DFT results

Compound  Functional  Remark  Energy of the substitutional B above the most stable state of B there [eV]  Energy of the interstitial B above the most stable state of B there [eV]
diffusive transport of boron in the bulk of molybdenum  DFT (PBEsol)  the same calculation in r2SCAN missed its lab check  0.19  0.00